Ru in Fm3̄m, No. 225, S substituting for Ru at the (111) coherent twin boundary; r2SCAN meta-GGA; Q_Bader(S), site nearest the fault plane -0.58 e; nearest-neighbour distance of S at the site closest to the fault plane 2.441 Å; Q_Bader(S), far from the fault -0.59 e; S nearest-neighbour distance far from the fault plane 2.383 Å; relaxation volume Ω_rel in the bulk-like region distant from the fault 2.2 Å^3
WSi₂ in I4/mmm, No. 139, Sᵢ diffusion, rate-limiting transition state for 3D diffusion, S with 4 Si and 2 W neighbors; r2SCAN meta-GGA; S Bader charge -1.94 e; V_Bader(S) 16.1 Å^3
Ni2Si in Pnma, interstitial S, another low site, S next to 4 Ni and 2 Si, host Si displaced off the lattice sites, 1.04 Å from the nearest ideal Si site; r2SCAN meta-GGA; S Bader charge -1.05 e; V_Bader(S) 13.6 Å^3
β-Ga₂O₃, Li–S complex (Li_Ga–S_O), charge 0, on the Ga site with 4 O at 1.84 to 1.87 Å and the O site with 3 Ga at 1.84 to 1.94 Å, atom: S with 1 O at 1.73 Å, 2 Ga at 2.29 to 2.52 Å and 1 Li at 2.52 Å, part of the defect; r2SCAN meta-GGA; ground-state partial charge on sulfur from Bader analysis -0.06 e
hydroxylated monoclinic ZrO2(-111), with 4.5 bridging OH per nm², S atom (bonded to 2 H, and to Zr of the surface; donating an H bond to O) of intact adsorbed H2S, coverage 0.75 per nm²; r²SCAN on r²SCAN+rVV10 geometries (remark: at best metastable, as a reacted form is lower); initial-state Bader charge of S (no core hole) -0.11 e; QTAIM charge of S in the presence of the core hole, including the hole's charge -0.11 e; Bader electrons gained by the adsorbate upon core-hole creation (overestimates the charge transfer) 0.20
Ta₂N in P3̄1m, No. 162, bound S–vacancy pair, with the vacancy on the Ta site,, S with 5 Ta and 1 N neighbors, host N shifted to off-lattice positions; r2SCAN meta-GGA; S Bader charge -1.33 e; V_Bader(S) 17.8 Å^3